Computed values

crystal & symmetry & system & method & remark & result \\
\hline
Cu & Fm-3m & jump of one solute Ag atom into a neighboring Cu vacancy, 2.53 Å jump with fractional vector 0, 0.5, 0.5 & GGA-PBEsol & not checked against measurements & activation barrier for the jump 0.61 eV \\
Rh & Fm$\bar{3}$m, cubic & impurity-diffusion jump of one silicon atom into a neighboring rhodium vacancy, hop length 2.69 Å, hop vector (0, 0.5, 0.5) in units of the lattice vectors a, b, c & GGA-PBEsol & not checked against measurements & activation barrier for the jump 0.54 eV \\
W & Im$\bar{3}$m, cubic & impurity-diffusion jump of one manganese atom into a neighboring tungsten vacancy, hop length 2.74 Å, hop vector (0.5, 0.5, 0.5) in units of the lattice vectors a, b, c & RPBE & not checked against measurements & activation barrier for the jump 0.99 eV \\
Si$_2$W & I4/mmm, tetragonal & hop of a host W atom into an adjacent W vacancy, hop length 3.21 Å, hop vector (0, -1, 0) in units of the lattice vectors a, b, c & r²SCAN & not checked against measurements & activation barrier for the jump 7.16 eV \\
Ag & Fm$\bar{3}$m, cubic & impurity-diffusion jump of one vanadium atom into a neighboring silver vacancy, hop length 2.9 Å, hop vector (0, 0.5, 0.5) in units of the lattice vectors a, b, c & RPBE & not checked against measurements; sensitive to the k-points; not relaxed in its magnetic state & activation barrier for the jump 0.63 eV \\
Al3Zr & I4/mmm & jump of one host Al atom into a neighboring Al vacancy, 2.95 Å jump with fractional vector 0, -0.5, -0.13, from the 4c Al site to the 4e Al site, D023 structure & RPBE & not checked against measurements & activation barrier for the jump 1.12 eV; energy barrier for the reverse jump 0.99 eV \\
AlAu & P2$_1$/m, monoclinic & hop of a host Al atom into an adjacent Al vacancy, initial site Al 2e (first neighbor Au, 2.59 Å), final site equivalent by symmetry, jump distance 3.43 Å, fractional Δx = 0, Δy = -1, Δz = 0, lattice angle β = 92° & GGA-PBEsol & not checked against measurements & activation barrier for the jump 0.75 eV \\
Mo & Im$\bar{3}$m, cubic & impurity-diffusion jump of one chromium atom into a neighboring molybdenum vacancy, hop length 2.73 Å, hop vector (0.5, 0.5, 0.5) in units of the lattice vectors a, b, c & RPBE & not checked against measurements & activation barrier for the jump 1.07 eV \\
Ru & P6$_3$/mmc, hexagonal & impurity-diffusion jump of one manganese atom into a neighboring ruthenium vacancy, hop length 2.7 Å, hop vector (1, 1, 0) in units of the lattice vectors a, b, c & RPBE & not checked against measurements & activation barrier for the jump 1.26 eV \\
AlCu & C2/m, monoclinic & hop of a host Cu atom into an adjacent Cu vacancy, 2.62 Å hop, Δr = (0.13, -0.5, -0.01) in fractional coordinates of the cell with β = 125°, Cu 4i site (NN Al, 2.38 Å) → Cu 4i site (NN Al, 2.49 Å) & r²SCAN & not checked against measurements & activation barrier for the jump 1.45 eV; energy barrier for the reverse jump 1.25 eV \\
Al3V & I4/mmm & jump of one host V atom into a neighboring V vacancy, 3.75 Å jump with fractional vector -1, 0, 0, D022 structure & GGA-PBEsol & not checked against measurements; not relaxed in its magnetic state & activation barrier for the jump 6.56 eV \\
CuAl2 & I4/mcm & jump of one host Al atom into a neighboring Al vacancy, 3.07 Å jump with fractional vector -0.32, 0, -0.5 & r²SCAN & not checked against measurements & activation barrier for the jump 1.16 eV \\
Au & Fm$\bar{3}$m, cubic & impurity-diffusion jump of one palladium atom into a neighboring gold vacancy, hop length 2.92 Å, hop vector (0, 0.5, 0.5) in units of the lattice vectors a, b, c & RPBE & not checked against measurements & activation barrier for the jump 0.78 eV \\
HfSi & Pnma, orthorhombic & hop of a host Hf atom into an adjacent Hf vacancy, hop length 3.33 Å, hop vector (-0.35, 0.5, 0.25) in units of the lattice vectors a, b, c & RPBE & not checked against measurements & activation barrier for the jump 3.17 eV \\
ScSi & Cmcm, orthorhombic & hop of a host Si atom into an adjacent Si vacancy, hop length 3.99 Å, hop vector (-1, 0, 0) in units of the lattice vectors a, b, c & r²SCAN & not checked against measurements; not relaxed in its magnetic state & activation barrier for the jump 3.99 eV \\
PtSi & Pnma, orthorhombic & hop of a host Si atom into an adjacent Si vacancy, hop length 3.41 Å, hop vector (-0.5, 0, 0.33) in units of the lattice vectors a, b, c & r²SCAN & not checked against measurements; the crystal distorts easily, so it may depend on the cell & activation barrier for the jump 1.67 eV \\